Computed values

HSE gives ZrNBr [R-3m] a calculated band gap Eg of 2.36 eV.

r2SCAN+rVV10 gives Hg3AlO2F6 [R-3m] a calculated band gap Eg of 0.65 eV.

r2SCAN+U predicts that spinel Ni2CoO4 [Fd-3m] has a calculated band gap Eg of 0.00 eV.

r2SCANh predicts that Al1 Ge1 H1 Sr1 [P3m1, No. 156] has a calculated band gap Eg of 1.41 eV.